Calculated properties

## Ni2SbAs3 (Pm)
DFT-r2SCAN results
reflectance (450 nm): 60 %
reflectance (550 nm): 60 %
reflectance (633 nm): 59 %
reflectance (650 nm): 58 %

## Ta2NbW (P4/mmm, No. 123)
DFT-r2SCAN results
reflectance (450 nm): 49 %
reflectance (550 nm): 48 %
reflectance (633 nm): 53 %
reflectance (650 nm): 55 %

## Mg5Ga6 (P63/mcm, No. 193)
DFT-r2SCAN results
reflectance (450 nm): 75 %
reflectance (550 nm): 76 %
reflectance (633 nm): 71 %
reflectance (650 nm): 71 %

## ErRhGa (Pnma, No. 62)
DFT-r2SCAN results
reflectance (450 nm): 50 %
reflectance (550 nm): 52 %
reflectance (633 nm): 55 %
reflectance (650 nm): 55 %